DFT (r2SCAN) predicts that an O atom (bonded to 2 In and 1 Ga; 3.00 Å from the defect) at an O vacancy (charge 0; the missing O was bonded to 1 In and 1 Ga; nearest metals In at 1.6 Å, Ga at 1.6 Å, In at 3.2 Å, Zn at 3.6 Å and Ga at 3.8 Å) in a-InGaZnO4 at a low density of 4.75 g/cm³ (remark: such values missed their lab check; a learned potential made the glass) has a ¹⁷O quadrupolar coupling constant C_Q of -4.34 MHz and an asymmetry parameter of the nuclear quadrupole interaction of 0.86.